{"formula": "(001)-oriented orthorhombic NbIrB3 surface", "sg": "Cmcm", "case": "film 6.3 angstroms in thickness", "xc": "DFT (r2SCAN)", "electron work function [eV]": 5.07}